When the (112̄0) face of rhombohedral strontium copper arsenide (SrCu₄As₂) (R3̄m, no. 166) is calculated with DFT (r2SCAN), the work function is 3.84 eV.